First-principles data

Within r²SCAN, the (11-20) face of Be2 Hg1 Te4 Zn1 (P3m1) (8.3 Å film) is found to have an electron affinity of 3.46 eV.